crystal	symmetry	system	functional	remark	result
epsilon-InSe	-	yttrium-on-indium substitution (Y_In) (site 1 of 2), Y doping level: 25%	HSE06+D3	-	average of the 4 shortest interatomic distances from the doping site 2.865 Å; relative change in volume per atom 3.046 %
trigonal As2BGa	P3m1	nitrogen-on-arsenic substitution (N_As) (site 3 of 6), 1 out of 24	r2SCAN meta-GGA	doubtful: the result may have an error that comes from the set-up or the analysis	average of the 4 shortest interatomic distances from the doping site 1.897 Å
24R-SiC	R3m	Se substituting for C (site 7 of 8), 12.5% Se	r2SCAN meta-GGA	-	average of the 4 shortest interatomic distances from the doping site 2.877 Å; relative change in volume per atom 15.56 %
Ca4PdN2	Cmcm	Sc substituting for Ca (4-fold site), 1 in 16	r2SCAN meta-GGA	doubtful: the cells may differ in a second way, such as a distortion that only some of them made, so their differences needn't come from the stated change	average of the 4 shortest interatomic distances from the doping site 2.449 Å
gamma-O2Te	P212121	gallium-on-tellurium substitution (Ga_Te), 1 out of 8	r2SCAN meta-GGA	-	average of the 4 shortest interatomic distances from the doping site 1.855 Å; relative change in volume per atom -0.927 %
TeSe2	-	Po substituting for Te in a sheet, 1 in 12	HSE06 hybrid DFT	-	average of the 4 shortest interatomic distances from the doping site 2.886 Å
zinc telluride (ZnTe)	-	phosphorus-on-zinc substitution (P_Zn), 1 out of 16	r2SCAN meta-GGA	doubtful: the cell's symmetry or starting geometry may have kept it from a lower structure	average of the 4 shortest interatomic distances from the doping site 2.812 Å
Ag2AlTe3	Cc	Sb substituting for Te (site 3 of 3), 1 in 18	r2SCAN meta-GGA	doubtful: the cells may differ in a second way, such as a distortion that only some of them made, so their differences needn't come from the stated change	average of the 4 shortest interatomic distances from the doping site 2.771 Å; relative change in volume per atom -4.078 %
InCuGa2O4	P-1	Br substituting for O (site 2 of 4), 1 in 16	r2SCAN meta-GGA	-	average of the 4 shortest interatomic distances from the doping site 2.755 Å; relative change in volume per atom 9.447 %
orthorhombic As4CuGe3	Pmn21	antimony-on-arsenic substitution (Sb_As) (site 1 of 3), 1 out of 16	r2SCAN meta-GGA	-	average of the 4 shortest interatomic distances from the doping site 2.607 Å; relative change in volume per atom 1.596 %
wurtzite BP	-	bromine-on-phosphorus substitution (Br_P), Br doping level: 12.5%	r2SCAN meta-GGA	doubtful: the cells may differ in a second way, such as a distortion that only some of them made, so their differences needn't come from the stated change	average of the 4 shortest interatomic distances from the doping site 2.625 Å; relative change in volume per atom 6.905 %
tetragonal As3Ga4InP2	I-4m2	lead-on-gallium substitution (Pb_Ga) (next to 4 As), 1 out of 20	r2SCAN meta-GGA	doubtful: the k-mesh, or the interpolation on it, may be too coarse	average of the 4 shortest interatomic distances from the doping site 2.718 Å
Ca2PdAu3Ga4	C222	Cd substituting for Au (4-fold site), 1 in 9	r2SCAN meta-GGA	doubtful: two programs disagree under PBEsol	average of the 4 shortest interatomic distances from the doping site 2.643 Å
Ag2ZnSiO4	Pc	Ir substituting for Ag (site 2 of 2), 1 in 8	HSE06 hybrid DFT	-	average of the 4 shortest interatomic distances from the doping site 2.117 Å; relative change in volume per atom -0.983 %
SnPS3	P21/c	As substituting for P, 1 in 8	r2SCAN meta-GGA	-	average of the 4 shortest interatomic distances from the doping site 2.213 Å
rhombohedral lutetium bismuth oxide (LuBi3O6)	R-3	selenium-on-oxygen substitution (Se_O) (4-fold site), 1 out of 24	r2SCAN meta-GGA	-	average of the 4 shortest interatomic distances from the doping site 2.872 Å; relative change in volume per atom 4.549 %
scheelite-type BaWO4	I41/a	Ag substituting for W, 1 in 8	r2SCAN meta-GGA	-	average of the 4 shortest interatomic distances from the doping site 1.939 Å; relative change in volume per atom 0.008 %